{"formula": "HfO2 in the polar orthorhombic Pca2_1 structure with Sr replacing 3.12% of the cations and O vacancies on 1.56% (compensating) and 3.12% (uncompensated) of the O sites", "case": "zero pressure, one Hf31SrO61 SQS", "xc": "DFT-LDA", "remark": "not checked against measurements", "mean static dielectric constant at fixed strain": 21.7, "direction-averaged optical permittivity": 5.53, "static dielectric constant along the long a axis at fixed strain": 19.4, "κ along b (static, fixed strain)": 23.1, "polar-axis (c) static dielectric constant, strain-clamped": 22.5}
{"formula": "europium-doped tetragonal Hf0.5Zr0.5O2 (space group P42/nmc) with Eu on 12.5% of its cation sites and compensating vacancies on 3.12% of its O sites", "case": "zero pressure, one Hf14Zr14Eu4O62 SQS", "xc": "r2SCAN meta-GGA", "remark": "the same calculation in r2SCAN+rVV10 missed its lab check; the tetragonal cell is distorted, and is tetragonal only on average; nearer to cubic than to tetragonal", "mean static dielectric constant at fixed strain": 33.4, "smallest principal component of the clamped static dielectric tensor": 26.4, "intermediate principal static dielectric constant at constant strain": 32.3, "greatest principal value of the static relative permittivity tensor at zero strain change": 41.6}
{"formula": "P21/c monoclinic phase of Hf0.75Zr0.25O2 with Gd dopants at 6.25% of cation sites and charge-neutralizing O vacancies at 1.56% of sites", "case": "zero pressure, one Hf23Zr7Gd2O63 SQS", "xc": "r2SCAN+rVV10", "mean static dielectric constant at fixed strain": 17.7, "smallest principal component of the clamped static dielectric tensor": 14.9, "intermediate principal static dielectric constant at constant strain": 18.3, "greatest principal value of the static relative permittivity tensor at zero strain change": 19.8}
{"formula": "Sc,V-codoped polar orthorhombic Hf0.5Zr0.5O2 (Pca2₁) with 9.38% Sc and 9.38% V on the cation sites", "case": "zero pressure, one Hf13Zr13Sc3V3O64 SQS", "xc": "r2SCAN meta-GGA", "mean static dielectric constant at fixed strain": 30.1, "static dielectric constant along the long a axis at fixed strain": 26.5, "κ along b (static, fixed strain)": 31.4, "polar-axis (c) static dielectric constant, strain-clamped": 32.4}
{"formula": "polar orthorhombic (Pca21) HfO2 with Ga on 9.38% of the cation sites and V on 9.38% of the cation sites", "case": "stress-free, one quasi-random Hf26Ga3V3O64 cell", "xc": "r2SCAN meta-GGA", "mean static dielectric constant at fixed strain": 38.0, "static dielectric constant along the long a axis at fixed strain": 34.9, "κ along b (static, fixed strain)": 34.0, "polar-axis (c) static dielectric constant, strain-clamped": 45.1}
{"formula": "monoclinic (P21/c) Hf0.5Zr0.5O2 with Al on 6.25% of the cation sites and Cl on 3.12% of the anion sites", "case": "stress-free, one quasi-random Hf15Zr15Al2O62Cl2 cell", "xc": "DFT-LDA", "mean static dielectric constant at fixed strain": 18.4, "smallest principal component of the clamped static dielectric tensor": 15.4, "intermediate principal static dielectric constant at constant strain": 19.2, "greatest principal value of the static relative permittivity tensor at zero strain change": 20.5}
{"formula": "europium-doped tetragonal ZrO2 (space group P42/nmc) with Eu on 6.25% of its cation sites and compensating vacancies on 1.56% of its O sites", "case": "zero pressure, one Zr30Eu2O63 SQS", "xc": "DFT-LDA", "remark": "the same calculation in r2SCAN+rVV10 missed its lab check", "mean static dielectric constant at fixed strain": 36.0, "smallest principal component of the clamped static dielectric tensor": 24.4, "intermediate principal static dielectric constant at constant strain": 39.0, "greatest principal value of the static relative permittivity tensor at zero strain change": 44.6}
{"formula": "P42/nmc-phase Hf0.5Zr0.5O2 whose cation sites are 3.12% Al and whose anion sites are 1.56% H", "case": "zero pressure, one Zr16Hf15AlO63H SQS", "xc": "r2SCAN+rVV10", "remark": "this method missed its lab check; the cell is held, and may deform if free; functionals disagree widely", "mean static dielectric constant at fixed strain": 52.0, "smallest principal component of the clamped static dielectric tensor": 18.2, "intermediate principal static dielectric constant at constant strain": 65.7, "greatest principal value of the static relative permittivity tensor at zero strain change": 72.0}
{"formula": "t-ZrO2 (P42/nmc) doped with N and Cl at 3.12% and 3.12% of the anion positions, respectively", "case": "Zr32O60N2Cl2 supercell, zero stress", "xc": "DFT (PBEsol)", "remark": "the same calculation in r2SCAN+rVV10 missed its lab check; the tetragonal cell is distorted, and is tetragonal only on average; linear only in small fields; functionals disagree widely", "mean static dielectric constant at fixed strain": 86.6, "smallest principal component of the clamped static dielectric tensor": 22.3, "intermediate principal static dielectric constant at constant strain": 61.4, "greatest principal value of the static relative permittivity tensor at zero strain change": 176.1}
{"formula": "Ca:HfO2, monoclinic P21/c, with Ca on 3.12% of cation sites, compensating V_O on 1.56% and uncompensated V_O on 3.12% of O sites", "case": "zero pressure, one Hf31CaO61 SQS", "xc": "HSE06 hybrid DFT", "remark": "not checked against measurements; only r2SCAN+rVV10 found the lowest electronic state", "mean static dielectric constant at fixed strain": 17.7, "direction-averaged optical permittivity": 4.73, "smallest principal component of the clamped static dielectric tensor": 14.6, "intermediate principal static dielectric constant at constant strain": 18.3, "greatest principal value of the static relative permittivity tensor at zero strain change": 20.2}
{"formula": "Sc,P-codoped polar orthorhombic Hf0.5Zr0.5O2 (Pca2₁) with 9.38% Sc and 9.38% P on the cation sites", "case": "zero pressure, one Hf13Zr13Sc3P3O64 SQS", "xc": "DFT (PBEsol)", "mean static dielectric constant at fixed strain": 25.6, "static dielectric constant along the long a axis at fixed strain": 20.9, "κ along b (static, fixed strain)": 27.1, "polar-axis (c) static dielectric constant, strain-clamped": 28.8}
{"formula": "Sr,Nb-codoped polar orthorhombic HfO2 (Pca2₁) with 3.12% Sr and 6.25% Nb on the cation sites", "case": "zero pressure, one Hf29Nb2SrO64 SQS", "xc": "r2SCAN+rVV10", "mean static dielectric constant at fixed strain": 22.4, "static dielectric constant along the long a axis at fixed strain": 20.0, "κ along b (static, fixed strain)": 24.6, "polar-axis (c) static dielectric constant, strain-clamped": 22.5}
{"formula": "Ca,Nb-codoped polar orthorhombic HfO2 (Pca2₁) with 6.25% Ca and 12.5% Nb on the cation sites", "case": "zero pressure, one Hf26Nb4Ca2O64 SQS", "xc": "r2SCAN meta-GGA", "remark": "linear only in small fields", "mean static dielectric constant at fixed strain": 26.4, "static dielectric constant along the long a axis at fixed strain": 21.3, "κ along b (static, fixed strain)": 31.6, "polar-axis (c) static dielectric constant, strain-clamped": 26.2}
{"formula": "CaTiO3 (perovskite, 8 f.u. cell, 4 La in place of Ca, 4 Sc in place of Ti)", "case": "single stress-free SQS, space group P1, pseudocubic axes a ≤ b ≤ c, single-domain response at 0 K and constant strain", "xc": "DFT-LDA", "remark": "the same calculation in r2SCAN+rVV10 missed its lab check; the perovskite cell's tilts and polarity may come from its cation order; functionals disagree over twofold along one direction; the cell is polar, so this may be a frozen ferroelectric's response; r2SCAN+rVV10 overestimates undoped CaTiO3's permittivity", "isotropic average of the static dielectric tensor": 110, "total (electronic + ionic) dielectric constant along a": 150, "static dielectric constant along b": 51.1, "static relative permittivity along the c axis": 128}
{"formula": "perovskite CaTiO3 with 2 Nd substituting for Ca and 1 Ca vacancy per 8 formula units", "case": "energetically lowest arrangement found, zero-stress geometry, Pmm2, pseudocubic a ≤ b ≤ c, monodomain at 0 K, strain-clamped", "xc": "DFT (PBEsol)", "remark": "the same calculation in r2SCAN+rVV10 missed its lab check; the perovskite cell's tilts and polarity may come from its cation order; a very soft mode makes the permittivity uncertain along one axis; the cell is polar, so this may be a frozen ferroelectric's response; r2SCAN+rVV10 overestimates undoped CaTiO3's permittivity", "isotropic average of the static dielectric tensor": 119, "total (electronic + ionic) dielectric constant along a": 207, "static dielectric constant along b": 107, "static relative permittivity along the c axis": 44.1}
{"formula": "tetragonal P42/nmc HfO2 with Y and Mo substituting 12.5% and 6.25% of the cations, respectively", "case": "zero pressure, one Hf26Y4Mo2O64 SQS", "xc": "DFT-LDA", "remark": "the same calculation in r2SCAN+rVV10 missed its lab check; the tetragonal cell is distorted, and is tetragonal only on average", "mean static dielectric constant at fixed strain": 28.7, "smallest principal component of the clamped static dielectric tensor": 24.4, "intermediate principal static dielectric constant at constant strain": 29.4, "greatest principal value of the static relative permittivity tensor at zero strain change": 32.5}
{"formula": "rock-salt MgO with 1 B and 1 Li on Mg sites in a 16-formula-unit supercell", "case": "T = 0 K, single domain, strain fixed at the zero-stress geometry, most favorable configuration found, SG Cm, pseudocubic a ≤ b ≤ c", "xc": "DFT (PBEsol)", "remark": "the same calculation in r2SCAN+rVV10 missed its lab check; r2SCAN+rVV10 misses the rise in permittivity seen in real (Be,Mg)O films", "isotropic average of the static dielectric tensor": 10.3, "total (electronic + ionic) dielectric constant along a": 10.1, "static dielectric constant along b": 10.1, "static relative permittivity along the c axis": 10.8}
{"formula": "tetragonal (P42/nmc) ZrO2 co-doped with Y on 12.5% and Si on 6.25% of the cation sites, with compensating vacancies on 3.12% of the O sites", "case": "zero pressure, one Zr26Y4Si2O62 SQS", "xc": "DFT (PBEsol)", "remark": "the same calculation in r2SCAN+rVV10 missed its lab check; the tetragonal cell is distorted, and is tetragonal only on average", "mean static dielectric constant at fixed strain": 33.1, "smallest principal component of the clamped static dielectric tensor": 28.4, "intermediate principal static dielectric constant at constant strain": 30.9, "greatest principal value of the static relative permittivity tensor at zero strain change": 39.8}
{"formula": "layered Y-doped Pca2₁ HfO2, Y on 6.25% of cation sites filling adjacent cation planes ⊥ b in turn, with compensating vacancies on 1.56% of O sites", "case": "Hf30Y2O63 supercell, zero stress", "xc": "DFT-LDA", "mean static dielectric constant at fixed strain": 21.4, "static dielectric constant along the long a axis at fixed strain": 19.0, "κ along b (static, fixed strain)": 22.9, "polar-axis (c) static dielectric constant, strain-clamped": 22.3}
{"formula": "monoclinic HfO2, space group P21/c, anion-doped with nitrogen (3.12% of anion sites) and containing 1.56% compensating oxygen vacancies", "case": "Hf32O61N2 cell, energetically most favorable orientation of this phase when held to the polar phase's (001) plane at 0% equibiaxial strain", "xc": "r2SCAN meta-GGA", "remark": "not checked against measurements", "mean static dielectric constant at fixed strain": 17.6, "ε_⊥ at constant strain (long axis ∥ film normal, twofold axis in the film plane)": 15.3, "direction-averaged optical permittivity": 4.64, "smallest principal component of the clamped static dielectric tensor": 14.9, "intermediate principal static dielectric constant at constant strain": 18.8, "greatest principal value of the static relative permittivity tensor at zero strain change": 19.2}
{"formula": "scandium-doped tetragonal Hf0.25Zr0.75O2 (space group P42/nmc) with Sc on 12.5% of its cation sites and compensating vacancies on 3.12% of its O sites", "case": "zero pressure, one Zr21Hf7Sc4O62 SQS", "xc": "r2SCAN meta-GGA", "remark": "the same calculation in r2SCAN+rVV10 missed its lab check", "mean static dielectric constant at fixed strain": 43.1, "smallest principal component of the clamped static dielectric tensor": 21.6, "intermediate principal static dielectric constant at constant strain": 47.3, "greatest principal value of the static relative permittivity tensor at zero strain change": 60.4}
{"formula": "S-for-anion substituted P42/nmc ZrO2, 1.56% of the anion sites", "case": "Zr32O63S supercell, zero stress", "xc": "HSE06 hybrid DFT", "remark": "the same calculation in r2SCAN+rVV10 missed its lab check; the tetragonal cell is distorted, and is tetragonal only on average; functionals disagree widely", "mean static dielectric constant at fixed strain": 28.6, "smallest principal component of the clamped static dielectric tensor": 19.2, "intermediate principal static dielectric constant at constant strain": 27.4, "greatest principal value of the static relative permittivity tensor at zero strain change": 39.3}
{"formula": "tetragonal P42/nmc ZrO2 with Ge and Sn substituting 3.12% and 3.12% of the cations, respectively", "case": "zero pressure, one Zr30GeSnO64 SQS", "xc": "r2SCAN+rVV10", "remark": "this method missed its lab check", "mean static dielectric constant at fixed strain": 44.1, "smallest principal component of the clamped static dielectric tensor": 18.7, "intermediate principal static dielectric constant at constant strain": 55.5, "greatest principal value of the static relative permittivity tensor at zero strain change": 58.0}
{"formula": "tetragonal (P42/nmc) Hf0.5Zr0.5O2 with Y on 3.12% of the cation sites and P on 3.12% of the cation sites", "case": "stress-free, one quasi-random Hf15Zr15YPO64 cell", "xc": "r2SCAN meta-GGA", "remark": "the same calculation in r2SCAN+rVV10 missed its lab check; the tetragonal cell is distorted, and is tetragonal only on average; linear only in small fields; functionals disagree widely", "mean static dielectric constant at fixed strain": 41.5, "smallest principal component of the clamped static dielectric tensor": 21.9, "intermediate principal static dielectric constant at constant strain": 48.3, "greatest principal value of the static relative permittivity tensor at zero strain change": 54.3}
{"formula": "BaZrO3 (perovskite, 8 f.u. cell, 1 Zn in place of Zr, 2 La in place of Ba)", "case": "lowest-energy configuration found, zero stress, space group P1, pseudocubic axes a ≤ b ≤ c, single-domain response at 0 K and constant strain", "xc": "r2SCAN+rVV10 with PBEsol's Born charges and ε∞", "remark": "this method missed its lab check; the cell is polar, so this may be a frozen ferroelectric's response", "isotropic average of the static dielectric tensor": 42.5, "total (electronic + ionic) dielectric constant along a": 38.8, "static dielectric constant along b": 46.9, "static relative permittivity along the c axis": 41.6}
{"formula": "Sr:Hf0.5Zr0.5O2, monoclinic P21/c, with Sr on 3.12% of cation sites, compensating V_O on 1.56% and uncompensated V_O on 3.12% of O sites", "case": "zero pressure, one Zr16Hf15SrO61 SQS", "xc": "DFT (PBEsol)", "remark": "not checked against measurements", "mean static dielectric constant at fixed strain": 20.3, "direction-averaged optical permittivity": 5.88, "smallest principal component of the clamped static dielectric tensor": 16.7, "intermediate principal static dielectric constant at constant strain": 20.9, "greatest principal value of the static relative permittivity tensor at zero strain change": 23.3}
{"formula": "BaTiO3 (perovskite, 8 f.u. cell, 1 Y in place of Ba, 1 Al in place of Ti)", "case": "1 SQS, σ = 0, Cm, a_pc ≤ b_pc ≤ c_pc, monodomain, 0 K, clamped lattice", "xc": "r2SCAN+rVV10 with PBEsol's Born charges and ε∞", "remark": "this method missed its lab check; the cell is polar, so this may be a frozen ferroelectric's response", "isotropic average of the static dielectric tensor": 104, "total (electronic + ionic) dielectric constant along a": 132, "static dielectric constant along b": 132, "static relative permittivity along the c axis": 47.9}
{"formula": "polar orthorhombic (Pca21) Hf0.5Zr0.5O2 with Ti on 12.5% of the cation sites", "case": "(111) film, -2% biaxial strain, one Hf14Zr14Ti4O64 SQS", "xc": "r2SCAN+rVV10", "remark": "not checked against measurements", "mean static dielectric constant at fixed strain": 25.0, "film k value (static, out-of-plane, fixed strain)": 26.6, "direction-averaged optical permittivity": 5.17, "static dielectric constant along the long a axis at fixed strain": 21.8, "κ along b (static, fixed strain)": 26.5, "polar-axis (c) static dielectric constant, strain-clamped": 26.7}
{"formula": "lanthanum-doped tetragonal HfO2 (space group P42/nmc) with La on 6.25% of its cation sites and compensating vacancies on 1.56% of its O sites", "case": "in-plane lattice fixed to the polar phase's (001) plane at 0% biaxial strain, most stable orientation of this phase, one Hf30La2O63 special quasirandom structure", "xc": "DFT (PBEsol)", "remark": "the same calculation in r2SCAN+rVV10 missed its lab check; the tetragonal cell is distorted, and is tetragonal only on average", "mean static dielectric constant at fixed strain": 27.6, "static ε_r normal to the film (constant strain, C_4 axis along the film normal)": 25.7, "smallest principal component of the clamped static dielectric tensor": 24.9, "intermediate principal static dielectric constant at constant strain": 25.4, "greatest principal value of the static relative permittivity tensor at zero strain change": 32.5}
{"formula": "Y-W co-doped m-Hf0.5Zr0.5O2 (P21/c), 6.25 cat% Y and 3.12 cat% W", "case": "zero pressure, one Zr15Hf14Y2WO64 SQS", "xc": "DFT-LDA", "mean static dielectric constant at fixed strain": 19.0, "smallest principal component of the clamped static dielectric tensor": 15.3, "intermediate principal static dielectric constant at constant strain": 19.8, "greatest principal value of the static relative permittivity tensor at zero strain change": 21.9}